r²SCAN predicts that an In atom (bonded to 4 O and 1 H; to 5 O without the defect; 1.97 Å from the defect) at an O vacancy holding one H (charge +1; as H on metal; the missing O was bonded to 3 In; nearest metals In at 2.2 Å, In at 2.2 Å, In at 3.0 Å, Zn at 3.2 Å and In at 3.7 Å) in a-InGaZnO₄ at a low density of 4.75 g/cm³ (remark: not checked against measurements; a learned potential made the glass; without the cell's charged background, about 0.2 eV higher per unit of positive charge; with the core hole its sign may differ) has an initial-state ΔBE(In 1s) vs. the In mean in the defect-free film of 0.26 eV and an initial-state In 1s core-level binding energy shift relative to the same atom in the defect-free structure of 0.52 eV.